Relaxed structures from a DFT study of Si on Ga's site at the Ga core of the 90° Shockley partial in GaP (F-43m)

They can include metastable forms and reference structures, such as a clean host or a free molecule. Learned potentials proposed many of the starting structures, and made any amorphous part.

The defect in the dipole's cell (Ga287P288Si, charge +1), relaxed in r2SCAN:
576
Lattice="18.8726 -18.9398 0.0166 21.1277 18.9398 -0.0294 0 0 15.4207" pbc="T T T"
Ga 21.842 -15.373 0.012
P 15.072 -13.01 0.011
Ga 17.305 -12.219 0.011
P 10.56 -9.856 0.022
P 17.277 -9.853 0.009
Ga 19.508 -9.069 0.007
P 19.546 -6.705 0.008
P 26.16 -6.719 0.001
Ga 28.376 -5.964 0.021
Ga 8.271 -5.875 0.018
Ga 15.104 -5.901 0.002
Ga 21.775 -5.914 0.004
P 28.44 -3.596 0.017
P 34.832 -3.648 -0.008
P 8.183 -3.505 0.013
P 15.231 -3.54 -0.002
P 21.899 -3.549 0.002
Ga 3.655 -2.754 0.014
Ga 17.503 -2.755 0.002
Ga 24.129 -2.755 -0.006
P 17.838 -0.406 0.005
Ga 1.054 0.402 0.011
Ga 7.575 0.417 0.036
P 34.079 2.716 0.003
P 20.339 2.761 -0.002
P 13.818 2.879 -0.002
Ga 16.013 3.609 0
Ga 22.58 3.564 -0.006
Ga 36.305 3.567 -0.012
P 16.074 5.948 0.006
P 22.685 5.924 -0.001
P 29.432 5.866 0.034
Ga 18.281 6.722 -0.001
Ga 24.925 6.706 0.003
Ga 31.677 6.689 0.001
P 11.668 9.045 -0.012
P 18.296 9.074 0.003
P 24.959 9.074 -0.001
Ga 13.877 9.809 0.026
Ga 20.506 9.868 -0.005
Ga 27.195 9.868 0.011
P 20.465 12.229 -0.009
P 27.17 12.24 -0.005
Ga 16.048 12.943 -0.006
Ga 22.679 13.021 -0.012
P 22.567 15.382 -0.023
Ga 18.123 16.15 -0.022
P 3.308 -0.397 0.06
Ga 29.416 3.477 0.089
P 13.851 12.156 0.068
Ga 30.66 -2.894 0.225
Ga 13.414 0.579 0.232
P 31.262 -0.6 0.75
Ga 11.185 0.591 1.266
P 33.331 -0.6 1.642
P 11.77 -3.416 1.78
P 10.554 2.823 1.817
P 16.322 -16.167 1.934
Ga 18.54 -15.367 1.938
P 18.427 -13.01 1.936
P 25.04 -12.978 1.912
Ga 13.913 -12.249 1.94
Ga 20.644 -12.221 1.934
P 13.91 -9.862 1.935
P 20.613 -9.862 1.932
P 27.221 -9.868 1.91
Ga 16.156 -9.067 1.939
Ga 22.826 -9.068 1.931
Ga 29.44 -9.143 1.928
P 29.432 -6.809 1.935
P 16.197 -6.694 1.943
P 22.858 -6.71 1.93
P 9.452 -6.628 1.94
Ga 18.445 -5.913 1.937
Ga 25.074 -5.938 1.927
Ga 11.709 -5.811 1.871
P 25.168 -3.576 1.923
P 4.827 -3.527 1.947
P 18.573 -3.547 1.942
Ga 33.751 -2.923 1.933
Ga 27.382 -2.823 1.937
Ga 14.128 -2.698 1.905
Ga 20.822 -2.748 1.927
P 27.707 -0.463 1.868
P 21.146 -0.394 1.91
Ga 23.41 0.406 1.859
Ga 37.755 0.414 1.891
P 4.068 2.763 1.92
P 17.044 2.76 1.928
P 23.699 2.76 1.912
Ga 32.838 3.437 1.932
Ga 25.979 3.524 1.92
Ga 6.23 3.619 1.898
Ga 19.26 3.558 1.928
Ga 12.717 3.672 1.899
P 32.793 5.841 1.92
P 19.361 5.918 1.927
P 26.055 5.898 1.925
P 12.764 5.996 1.924
Ga 8.369 6.732 1.867
Ga 14.982 6.717 1.934
Ga 21.582 6.718 1.926
P 14.985 9.058 1.95
P 21.614 9.081 1.925
P 28.336 9.068 1.939
Ga 17.189 9.844 1.932
Ga 23.841 9.874 1.925
P 17.149 12.198 1.931
P 23.813 12.241 1.919
Ga 19.346 13.002 1.92
Ga 26.041 13.046 1.924
P 19.234 15.362 1.906
Ga 21.426 16.17 1.903
P 21.11 18.531 1.901
Ga 9.44 -9.027 1.952
Ga 31.628 -6.058 2.039
Ga 7.059 -2.685 1.982
P 14.641 -0.384 1.985
Ga 4.456 0.41 1.973
Ga 16.84 0.398 1.956
Ga 28.311 6.676 1.965
P 6.755 -0.326 2.091
P 30.49 2.656 2.068
P 31.588 -3.719 2.173
Ga 29.859 0.366 2.378
P 11.303 -0.351 3.499
Ga 26.601 0.385 3.747
Ga 34.301 0.389 3.715
Ga 26.118 -9.116 3.843
P 12.812 -6.624 3.833
Ga 24.119 -2.767 3.847
Ga 10.747 -2.644 3.765
P 24.393 -0.409 3.823
P 36.599 -0.413 3.759
Ga 1.075 0.405 3.836
P 34.051 2.739 3.838
P 13.743 2.764 3.812
P 7.281 2.888 3.836
Ga 15.952 3.546 3.849
Ga 22.591 3.559 3.844
Ga 36.299 3.556 3.826
Ga 9.475 3.659 3.764
P 22.696 5.925 3.848
P 9.469 5.995 3.789
Ga 11.673 6.745 3.849
P 24.976 9.09 3.849
P 20.458 12.217 3.847
P 27.219 12.291 3.847
Ga 22.671 13.011 3.843
P 22.553 15.372 3.832
Ga 18.124 16.171 3.825
P 19.648 -16.174 3.863
Ga 21.851 -15.375 3.868
P 15.068 -13.019 3.864
P 21.745 -13.02 3.86
Ga 17.302 -12.226 3.862
Ga 23.947 -12.225 3.855
P 10.559 -9.862 3.874
P 17.278 -9.861 3.862
P 23.909 -9.875 3.855
Ga 19.508 -9.074 3.86
Ga 12.792 -9.02 3.854
P 26.119 -6.775 3.853
P 19.548 -6.711 3.86
Ga 28.338 -6.091 3.861
Ga 15.081 -5.871 3.867
Ga 21.773 -5.917 3.856
Ga 8.335 -5.774 3.874
P 28.331 -3.77 3.851
P 21.894 -3.555 3.853
P 34.841 -3.62 3.877
P 15.178 -3.501 3.877
P 8.356 -3.359 3.876
Ga 3.635 -2.764 3.864
Ga 17.472 -2.738 3.866
P 3.306 -0.404 3.856
P 17.826 -0.39 3.92
Ga 13.517 0.388 3.885
Ga 20.083 0.404 3.868
P 27.075 2.715 3.872
P 20.348 2.761 3.852
P 16.046 5.906 3.859
P 29.426 5.861 3.919
Ga 18.259 6.695 3.854
Ga 24.936 6.715 3.85
Ga 31.678 6.68 3.856
P 11.666 9.078 3.855
P 18.286 9.053 3.855
Ga 13.887 9.803 3.885
Ga 20.496 9.856 3.852
Ga 27.217 9.901 3.858
P 13.87 12.139 3.925
Ga 16.05 12.961 3.865
Ga 29.401 3.471 3.986
Ga 30.446 -2.923 4.102
Ga 7.726 0.584 4.104
P 29.878 -0.614 4.647
Ga 9.948 0.582 5.155
P 27.803 -0.607 5.513
P 33.421 -0.465 5.69
Ga 37.733 0.403 5.699
P 10.525 2.825 5.67
Ga 12.726 3.58 5.745
Ga 8.371 6.736 5.731
P 21.125 18.542 5.733
P 16.302 -16.175 5.785
Ga 18.527 -15.379 5.79
P 18.42 -13.018 5.792
P 25.04 -12.979 5.794
Ga 13.945 -12.207 5.791
Ga 20.64 -12.23 5.79
P 20.607 -9.869 5.789
P 27.222 -9.861 5.773
P 13.923 -9.831 5.781
Ga 16.167 -9.056 5.787
Ga 22.821 -9.079 5.782
Ga 29.436 -9.119 5.8
Ga 9.439 -9.03 5.801
P 29.432 -6.782 5.81
P 16.206 -6.691 5.783
P 22.847 -6.723 5.785
P 9.449 -6.633 5.799
Ga 25.064 -5.966 5.782
Ga 18.452 -5.912 5.786
Ga 11.704 -5.814 5.78
P 4.8 -3.556 5.784
P 18.58 -3.551 5.783
P 25.136 -3.612 5.782
P 11.756 -3.422 5.776
Ga 27.344 -2.916 5.762
Ga 20.827 -2.752 5.782
Ga 33.733 -2.831 5.789
Ga 7.016 -2.701 5.783
Ga 14.078 -2.677 5.824
P 21.151 -0.4 5.791
Ga 4.29 0.4 5.819
Ga 16.673 0.406 5.837
Ga 23.384 0.417 5.769
P 4.064 2.767 5.781
P 17.02 2.757 5.783
P 23.681 2.768 5.78
Ga 19.25 3.547 5.776
Ga 32.92 3.545 5.804
Ga 6.239 3.615 5.783
Ga 25.946 3.552 5.775
P 12.755 5.932 5.762
P 19.356 5.911 5.78
P 26.044 5.917 5.785
P 32.842 5.913 5.781
Ga 14.965 6.695 5.788
Ga 21.58 6.707 5.776
Ga 28.296 6.7 5.821
P 14.981 9.042 5.808
P 21.611 9.07 5.777
P 28.329 9.083 5.793
Ga 17.188 9.829 5.783
Ga 23.837 9.861 5.776
P 17.156 12.182 5.782
P 23.803 12.225 5.77
Ga 19.347 13.008 5.772
Ga 26.029 13.025 5.769
P 19.234 15.372 5.757
Ga 21.43 16.178 5.758
Ga 31.637 -6.045 5.865
P 31.606 -3.703 5.95
P 6.477 -0.385 5.855
P 14.369 -0.324 5.947
P 30.686 2.704 5.927
Ga 31.285 0.409 6.231
P 9.796 -0.367 7.369
Ga 10.4 -2.661 7.614
P 24.547 -0.408 7.632
Ga 26.853 0.388 7.583
Ga 34.535 0.374 7.57
Ga 9.488 3.637 7.603
P 19.641 -16.175 7.72
Ga 21.844 -15.376 7.719
P 15.072 -13.009 7.72
P 21.75 -13.014 7.718
Ga 17.305 -12.218 7.721
Ga 23.945 -12.192 7.71
P 10.559 -9.854 7.732
P 17.277 -9.853 7.718
P 23.923 -9.842 7.712
Ga 19.508 -9.069 7.716
Ga 26.139 -9.075 7.701
Ga 12.799 -9.04 7.714
P 12.836 -6.656 7.695
P 19.546 -6.705 7.716
P 26.161 -6.721 7.712
Ga 28.377 -5.965 7.731
Ga 8.264 -5.876 7.726
Ga 15.099 -5.896 7.714
Ga 21.775 -5.914 7.713
P 28.44 -3.597 7.727
P 34.833 -3.646 7.702
P 8.177 -3.513 7.722
P 15.223 -3.535 7.709
P 21.899 -3.549 7.711
Ga 3.656 -2.754 7.723
Ga 17.495 -2.754 7.714
Ga 24.129 -2.756 7.703
P 17.82 -0.404 7.719
P 36.741 -0.42 7.657
Ga 1.055 0.401 7.728
Ga 20.058 0.405 7.699
P 27.112 2.735 7.676
P 34.08 2.716 7.713
P 7.334 2.776 7.686
P 20.335 2.76 7.707
P 13.809 2.884 7.702
Ga 16.005 3.606 7.711
Ga 22.577 3.563 7.705
Ga 36.305 3.567 7.697
P 16.074 5.948 7.716
P 22.683 5.923 7.709
P 29.432 5.867 7.744
P 9.464 5.973 7.653
Ga 11.675 6.716 7.684
Ga 18.28 6.721 7.709
Ga 24.923 6.705 7.714
Ga 31.677 6.691 7.711
P 11.67 9.051 7.698
P 18.297 9.074 7.713
P 24.956 9.072 7.71
Ga 13.879 9.813 7.736
Ga 20.506 9.868 7.705
Ga 27.192 9.865 7.721
P 20.465 12.229 7.701
P 27.165 12.236 7.704
Ga 16.05 12.945 7.704
Ga 22.68 13.021 7.698
P 22.568 15.382 7.688
Ga 18.124 16.151 7.689
P 3.309 -0.398 7.783
Ga 7.596 0.396 7.751
Ga 29.416 3.477 7.799
P 13.853 12.159 7.779
Ga 30.66 -2.894 7.935
Ga 13.39 0.588 7.961
P 31.263 -0.6 8.46
Ga 11.149 0.612 9.002
P 33.33 -0.6 9.351
P 11.762 -3.394 9.513
P 10.553 2.852 9.519
P 16.322 -16.167 9.644
Ga 18.539 -15.367 9.647
P 18.427 -13.01 9.645
P 25.043 -12.986 9.626
Ga 13.913 -12.249 9.649
Ga 20.644 -12.221 9.642
P 13.91 -9.862 9.643
P 20.613 -9.862 9.641
P 27.22 -9.865 9.626
Ga 16.156 -9.067 9.648
Ga 22.827 -9.068 9.639
Ga 29.441 -9.143 9.638
P 29.432 -6.808 9.647
P 22.858 -6.711 9.639
P 9.451 -6.626 9.649
Ga 18.445 -5.913 9.645
Ga 25.075 -5.939 9.636
Ga 11.706 -5.798 9.595
P 25.169 -3.576 9.632
P 18.574 -3.548 9.649
Ga 33.751 -2.923 9.643
Ga 27.382 -2.824 9.647
Ga 14.126 -2.7 9.621
Ga 20.822 -2.748 9.636
P 27.708 -0.463 9.578
P 21.145 -0.395 9.617
Ga 23.41 0.406 9.567
Ga 37.752 0.414 9.602
P 4.071 2.764 9.631
P 17.042 2.759 9.639
P 23.699 2.759 9.621
Ga 32.838 3.437 9.642
Ga 25.979 3.524 9.629
Ga 6.237 3.607 9.587
Ga 19.259 3.557 9.639
Ga 12.72 3.684 9.601
P 32.793 5.841 9.63
P 19.36 5.918 9.638
P 26.055 5.898 9.635
P 12.767 6.005 9.632
Ga 8.368 6.738 9.579
Ga 14.984 6.72 9.642
Ga 21.581 6.717 9.637
P 21.614 9.081 9.636
P 28.336 9.069 9.649
Ga 17.19 9.846 9.642
Ga 23.84 9.874 9.635
P 17.15 12.199 9.642
P 23.812 12.241 9.629
Ga 19.347 13.003 9.63
Ga 26.041 13.046 9.633
P 19.233 15.362 9.617
Ga 21.425 16.169 9.613
P 21.105 18.53 9.614
Ga 9.441 -9.026 9.663
P 16.197 -6.694 9.651
Ga 31.628 -6.058 9.75
P 4.827 -3.526 9.658
Ga 7.059 -2.687 9.687
P 14.618 -0.384 9.71
Ga 4.458 0.412 9.696
Ga 16.826 0.398 9.676
Ga 28.311 6.676 9.676
P 14.987 9.061 9.66
P 6.766 -0.325 9.819
P 30.49 2.656 9.777
P 31.588 -3.719 9.883
Ga 29.86 0.366 10.088
P 11.263 -0.306 11.308
Ga 34.298 0.388 11.426
Ga 9.472 3.668 11.446
P 12.817 -6.629 11.543
Ga 10.719 -2.645 11.497
P 24.394 -0.409 11.53
P 36.595 -0.413 11.47
Ga 1.069 0.406 11.547
Ga 26.602 0.385 11.456
P 34.05 2.738 11.548
P 13.747 2.772 11.517
Ga 36.298 3.555 11.535
P 9.471 5.997 11.507
P 22.552 15.371 11.543
Ga 18.123 16.17 11.536
P 19.648 -16.173 11.573
Ga 21.85 -15.371 11.574
P 15.068 -13.021 11.572
P 21.743 -13.017 11.57
Ga 17.302 -12.227 11.571
Ga 23.944 -12.224 11.561
P 10.559 -9.864 11.584
P 17.278 -9.862 11.57
P 23.908 -9.874 11.565
Ga 19.509 -9.075 11.569
Ga 26.117 -9.113 11.556
Ga 12.794 -9.025 11.563
P 26.118 -6.774 11.565
P 19.549 -6.712 11.568
Ga 28.338 -6.091 11.572
Ga 15.086 -5.877 11.578
Ga 21.774 -5.916 11.565
Ga 8.335 -5.786 11.585
P 28.331 -3.77 11.562
P 21.895 -3.555 11.561
P 34.84 -3.621 11.587
P 15.187 -3.506 11.585
P 8.345 -3.368 11.588
Ga 3.633 -2.765 11.573
Ga 24.12 -2.767 11.556
Ga 17.48 -2.741 11.576
P 3.299 -0.406 11.568
P 17.833 -0.393 11.627
Ga 13.526 0.406 11.62
Ga 20.089 0.404 11.576
P 27.075 2.716 11.582
P 20.351 2.761 11.561
P 7.284 2.898 11.552
Ga 15.962 3.549 11.56
Ga 22.593 3.559 11.553
P 16.045 5.907 11.569
P 22.697 5.925 11.559
P 29.427 5.86 11.629
Ga 11.677 6.745 11.558
Ga 18.26 6.696 11.565
Ga 24.937 6.714 11.56
Ga 31.678 6.678 11.566
P 11.666 9.078 11.568
P 18.285 9.053 11.566
P 24.976 9.09 11.559
Ga 13.887 9.802 11.595
Ga 20.496 9.855 11.563
Ga 27.217 9.899 11.569
P 13.869 12.138 11.636
P 20.457 12.217 11.557
P 27.217 12.289 11.557
Ga 16.049 12.96 11.576
Ga 22.67 13.011 11.554
Ga 29.401 3.47 11.696
Ga 30.446 -2.923 11.813
Ga 7.709 0.61 11.838
P 29.879 -0.614 12.357
Si 9.952 0.616 12.902
P 27.802 -0.606 13.224
P 33.42 -0.465 13.401
Ga 37.728 0.403 13.409
P 10.506 2.784 13.362
Ga 8.368 6.736 13.447
P 21.119 18.541 13.442
P 16.301 -16.175 13.494
Ga 18.526 -15.378 13.499
P 18.418 -13.017 13.502
P 25.036 -12.971 13.503
Ga 13.947 -12.212 13.5
Ga 20.637 -12.229 13.5
P 20.606 -9.868 13.499
P 27.222 -9.862 13.485
P 13.926 -9.838 13.489
Ga 16.169 -9.06 13.497
Ga 22.819 -9.077 13.491
Ga 29.436 -9.12 13.512
Ga 9.44 -9.034 13.512
P 29.431 -6.783 13.521
P 16.21 -6.695 13.493
P 22.846 -6.722 13.495
P 9.451 -6.636 13.51
Ga 25.062 -5.964 13.493
Ga 18.455 -5.914 13.495
Ga 11.709 -5.829 13.49
P 4.798 -3.556 13.495
P 18.585 -3.554 13.493
P 25.135 -3.61 13.493
P 11.771 -3.433 13.475
Ga 27.344 -2.915 13.472
Ga 20.831 -2.753 13.492
Ga 33.732 -2.832 13.499
Ga 7.016 -2.713 13.496
Ga 14.098 -2.682 13.532
P 21.158 -0.4 13.498
Ga 4.288 0.408 13.519
Ga 16.696 0.405 13.546
Ga 23.388 0.417 13.477
P 4.061 2.773 13.489
P 17.027 2.757 13.493
P 23.683 2.769 13.49
Ga 19.256 3.548 13.486
Ga 32.92 3.544 13.514
Ga 6.232 3.628 13.499
Ga 12.745 3.556 13.46
Ga 25.947 3.552 13.485
P 12.74 5.912 13.473
P 19.358 5.912 13.491
P 26.045 5.918 13.496
P 32.842 5.912 13.492
Ga 14.958 6.682 13.5
Ga 21.581 6.708 13.486
Ga 28.297 6.7 13.531
P 14.974 9.033 13.519
P 21.612 9.071 13.488
P 28.33 9.083 13.504
Ga 17.183 9.823 13.494
Ga 23.838 9.861 13.487
P 17.153 12.177 13.492
P 23.804 12.226 13.48
Ga 19.345 13.005 13.483
Ga 26.03 13.023 13.48
P 19.232 15.37 13.468
Ga 21.427 16.176 13.469
Ga 31.637 -6.046 13.576
P 6.484 -0.39 13.564
P 30.685 2.704 13.637
P 31.605 -3.704 13.66
P 14.397 -0.329 13.656
Ga 31.284 0.409 13.942
P 9.792 -0.347 15.002
Ga 10.416 -2.685 15.294
P 24.547 -0.407 15.344
Ga 26.852 0.389 15.294
Ga 34.535 0.374 15.281
Ga 9.479 3.614 15.341
P 19.64 -16.175 15.429
P 21.747 -13.012 15.428
Ga 23.94 -12.185 15.422
P 23.921 -9.837 15.421
Ga 26.137 -9.073 15.412
Ga 12.802 -9.05 15.421
P 12.843 -6.67 15.4
P 36.74 -0.421 15.368
Ga 20.07 0.406 15.408
P 27.112 2.735 15.387
P 7.317 2.787 15.402
P 9.466 5.954 15.357
Ga 11.674 6.708 15.4
